Simulation summary

diamond-cubic Ge (Fd-3m), S on Ge's site next to Si on Ge's site, at the measured lattice, charge +1, spin 1/2, about Cs symmetry; DD-PBE0 on HSE06 geometries; combined contribution of all germanium atoms to the net spin magnetisation: 0.88 electrons; combined contribution of all sulfur atoms to the net spin magnetisation: 0.10 electrons; combined contribution of all silicon atoms to the net spin magnetisation: 0.02 electrons